Simulation summary

- 1L-Bi$_{2}$Te$_{2}$S/1L-ZrNCl: HSE06 with r²SCAN's spin-orbit shift calculated E$_{g}$(ZrNCl) 2.88 eV
- 1L-BN/1L-ZrSe$_{3}$: HSE06 with r²SCAN's spin-orbit shift calculated E$_{g}$(ZrSe$_{3}$) 1.22 eV, calculated E$_{g}$(BN) 5.65 eV
- 1L-MgBr$_{2}$/1L-MoS$_{2}$: HSE06 with r²SCAN's spin-orbit shift calculated E$_{g}$(MoS$_{2}$) 2.07 eV, calculated E$_{g}$(MgBr$_{2}$) 5.90 eV
- 1L-AlOCl/1L-BiClTe: HSE06 with r²SCAN's spin-orbit shift calculated E$_{g}$(BiClTe) 1.54 eV, calculated E$_{g}$(AlOCl) 7.51 eV
- Ca(OH)2 on MoS2: HSE06 with r²SCAN's spin-orbit shift calculated E$_{g}$(MoS$_{2}$) 2.07 eV, calculated E$_{g}$(Ca(OH)$_{2}$) 5.13 eV
- MgBr2 on Mo0.75W0.25Te2: HSE06 with r²SCAN's spin-orbit shift calculated E$_{g}$(Mo$_{0.75}$W$_{0.25}$Te$_{2}$) 1.33 eV, calculated E$_{g}$(MgBr$_{2}$) 5.90 eV
- PtSe2 on HfS2: HSE06 with r²SCAN's spin-orbit shift calculated E$_{g}$(HfS$_{2}$) 2.01 eV, calculated E$_{g}$(PtSe$_{2}$) 1.74 eV
- WSi2N4 on ZrSe3: HSE06 with r²SCAN's spin-orbit shift calculated E$_{g}$(ZrSe$_{3}$) 1.22 eV, calculated E$_{g}$(WSi$_{2}$N$_{4}$) 2.73 eV
- 1L-SnO/1L-PdS$_{2}$: HSE06 with r²SCAN's spin-orbit shift calculated E$_{g}$(PdS$_{2}$) 2.21 eV, calculated E$_{g}$(SnO) 3.96 eV
- 1L-MoSeS/1L-WSSe: HSE06 with r²SCAN's spin-orbit shift calculated E$_{g}$(WSSe) 1.90 eV, calculated E$_{g}$(MoSeS) 1.94 eV
- 1L-InOBr/1L-HfSSe: HSE06 with r²SCAN's spin-orbit shift calculated E$_{g}$(HfSSe) 1.41 eV, calculated E$_{g}$(InOBr) 3.65 eV
- 1L-TiNBr/1L-SnS$_{2}$: HSE06 with r²SCAN's spin-orbit shift calculated E$_{g}$(SnS$_{2}$) 2.46 eV, calculated E$_{g}$(TiNBr) 1.60 eV
- 1L-PtTeSe/1L-MoSTe: HSE06 with r²SCAN's spin-orbit shift (remark: unreliable, as it has next to no gap) calculated E$_{g}$(MoSTe) 1.49 eV, calculated E$_{g}$(PtTeSe) 1.13 eV
- GeBi2Te4 on MoSi2N4: HSE06 with r²SCAN's spin-orbit shift calculated E$_{g}$(MoSi$_{2}$N$_{4}$) 2.40 eV
- GeS on MoTe2: HSE06 with r²SCAN's spin-orbit shift calculated E$_{g}$(MoTe$_{2}$) 1.37 eV, calculated E$_{g}$(GeS) 2.38 eV
- 1L-MoSeTe/1L-Mo$_{0.5}$W$_{0.5}$S$_{2}$: HSE06 with r²SCAN's spin-orbit shift calculated E$_{g}$(Mo$_{0.5}$W$_{0.5}$S$_{2}$) 2.05 eV, calculated E$_{g}$(MoSeTe) 1.59 eV
- 1L-BiITe/1L-Cu$_{2}$WS$_{4}$: HSE06 with r²SCAN's spin-orbit shift calculated E$_{g}$(Cu$_{2}$WS$_{4}$) 2.48 eV, calculated E$_{g}$(BiITe) 1.17 eV
- MoSeS on ZrS2: HSE06 with r²SCAN's spin-orbit shift calculated E$_{g}$(ZrS$_{2}$) 1.98 eV, calculated E$_{g}$(MoSeS) 1.94 eV
- 1L-CaI$_{2}$/1L-MoSeTe: HSE06 with r²SCAN's spin-orbit shift calculated E$_{g}$(MoSeTe) 1.59 eV, calculated E$_{g}$(CaI$_{2}$) 4.65 eV
- 1L-GaS/1L-In2Se3-tet: HSE06 with r²SCAN's spin-orbit shift calculated E$_{g}$(In$_{2}$Se$_{3}$-tet) 1.50 eV, calculated E$_{g}$(GaS) 3.30 eV
- 1L-PtSSe/1L-InSe: HSE06 with r²SCAN's spin-orbit shift calculated E$_{g}$(InSe) 2.39 eV, calculated E$_{g}$(PtSSe) 2.11 eV
- 1L-CH/1L-WTe$_{2}$: HSE06 with r²SCAN's spin-orbit shift calculated E$_{g}$(WTe$_{2}$) 1.14 eV, calculated E$_{g}$(CH) 4.32 eV
- 1L-PdS$_{2}$/1L-BiOBr: HSE06 with r²SCAN's spin-orbit shift calculated E$_{g}$(BiOBr) 3.08 eV, calculated E$_{g}$(PdS$_{2}$) 2.21 eV
- 1L-WS$_{2}$/1L-BiITe: HSE06 with r²SCAN's spin-orbit shift calculated E$_{g}$(BiITe) 1.17 eV, calculated E$_{g}$(WS$_{2}$) 2.04 eV